At the DFT (r2SCAN) level, ZnMnLa2N (space group P4/mmm) shows an optical reflectivity R at 450 nm of 49 %, an optical reflectivity R at 550 nm of 54 %, an optical reflectivity R at 633 nm of 56 % and an optical reflectivity R at 650 nm of 56 %.
At the DFT (r2SCAN) level, PdNi3Hf4 (space group Pmm2) shows an absorption cross section per particle volume (C_abs/V) for a small sphere immersed in water, 400 to 700 nm of 16 μm²/μm³ and an absorption cross section per particle volume (C_abs/V) for a small sphere immersed in water, 700 to 1350 nm of 5.1 μm²/μm³.
At the DFT (r2SCAN) level, AlNi2Sc2 (space group C2/c) shows an unscreened Drude plasma frequency ħω_p of 3.30 eV, a minimum unscreened plasma energy over polarizations of 2.49 eV, a lowest volume plasmon energy E_p of 13.98 eV, a LSPR quality factor −ε′/ε″ (λ = 633 nm) of 0.19, a solar absorptance at zero transmittance of 40 % and a visible light transmittance of a 10 nm film of 28 %.
At the DFT (r2SCAN) level, Ni5Pt2Cu (space group I4/mmm) shows a Ni 3d electron count per atom (filled states) of 8.8, an occupied Ni 3d band centre relative to E_F of -2.01 eV, a Pt 5d electron count per atom (filled states) of 9.0, an occupied Pt 5d band centre relative to E_F of -3.85 eV, a Cu 3d electron count per atom (filled states) of 9.7 and an occupied Cu 3d band centre relative to E_F of -2.98 eV.
According to DFT (r2SCAN), Co8Mg3Sc (space group P3m1) has a ΔE_f of -0.07 eV per atom.
At the DFT (r2SCAN) level, ZrNaRbO3 (space group C2/c) shows a mean Bader effective charge Q_B of Rb of 0.83 e, a mean Bader effective charge Q_B of Na of 0.87 e, a mean Bader effective charge Q_B of Zr of 2.49 e and a mean Bader effective charge Q_B of O of -1.40 e.
According to DFT (r2SCAN), Zr3Sc2MgN6 (space group C2/m) has a shortest Zr–N distance of 2.23 Å, a shortest Sc–N distance of 2.26 Å and a shortest Mg–N distance of 2.27 Å.
At the r²SCAN+rVV10 level, C9H18ClNO2 (space group P21) shows an energy above the convex hull of 107 meV/atom, a cohesive energy E_c of 4.31 eV per atom and a ρ_calc of 1.34 g/cc.
At the DFT (r2SCAN) level, Pt4BaGe4 (space group I4/m) shows a Fermi-level DOS including spin-orbit effects of 0.28 per eV per atom.
According to DFT (r2SCAN), RhCuAsO6 (space group P-31c) has an average volume per atom of 10.0 A^3/atom.
According to r²SCAN with spin–orbit coupling, ZnCo2Hf (space group Fm-3m) has a local orbital moment on Co for spin quantisation along the c axis of 0.061 μB and an orbital magnetic moment of cobalt with spins along the a axis of 0.046 μB.
At the DFT (r2SCAN) level, Ca3SrS4 (space group Cmmm) shows a shear modulus of elasticity of 40.6 GPa, a Young's modulus of 99.0 GPa, a Poisson's ratio (μ) of 0.22, a ρ_calc of 2.88 g/cc, a hydrostatic bulk modulus of 58.8 GPa and a universal anisotropy factor A_U of 0.28.